Computed values

## Cs2PtH3F3 in Fmm2
PET-MAD-S 1.6 (machine-learned potential) results
atomic volume: 19.6 A^3/atom